rev-vdW-DF2//r2SCAN+rVV10 run on rearranged form of amorphous Si3N4 with F and NH, after adsorbing 1.7 HF per nm², removal of one surface atom as SiF4(g), 1.16 nm² cell (remark: not checked against measurements; a rebuilt layer, which a real surface needn't reach; an upper bound; one patch of a glass that a learned potential made) finished: removal energy (at the easiest site found, with any ligands taken from the surface) = 5.81 eV